DFT results

Crystal & Symmetry & Case & Functional & Remark & ω$_{max}$(Γ) [cm⁻¹] \\
\hline
Th3Al2 & P4/mbm & - & PET-MAD-S 1.6 (machine-learned potential) & without LO-TO splitting & 306 \\
B2 RuSc & Pm$\bar{3}$m, no. 221 & +2% isotropic strain within the (111) plane & LDA & without LO-TO splitting & 231 \\
W4Se5Te3 & Cm & - & MACE-MPA-0+D3(BJ) (machine-learned potential) & without LO-TO splitting & 277 \\
PtNiSi & F-43m & - & LDA & without LO-TO splitting & 283 \\
tetragonal BaGe$_{2}$P$_{2}$ & I4/mmm, no. 139 & - & PET-MAD-S 1.6 (machine-learned potential) & without LO-TO splitting & 185 \\
Ti3NbN4 & Pm-3m & - & vdW-DF-C09 & without LO-TO splitting & 593 \\
trigonal SeTe$_{3}$Zn$_{4}$ & P3m1, no. 156 & - & SevenNet-l3i5 (machine-learned potential) & without LO-TO splitting & 194 \\
orthorhombic Co$_{2}$Mn$_{2}$N & Cmmm, no. 65 & - & PET-OMat-S (machine-learned potential) & without LO-TO splitting & 559 \\
CdHgSTe & P3m1 & +0.5% uniaxial strain along [0001] & PBE+D3(BJ) & without LO-TO splitting & 253 \\
cubic zirconium trialuminide & Pm$\bar{3}$m, no. 221 & in the RhAl$_{3}$ lattice & MACE-MPA-0 (machine-learned potential) & without LO-TO splitting & 448 \\
trigonal CuGaOS & P3m1, no. 156 & - & SevenNet-l3i5 (machine-learned potential) & without LO-TO splitting & 376 \\
CaPb3I8 & - & sheet, +3% biaxial strain in its plane & r²SCAN+rVV10 & without LO-TO splitting & 168 \\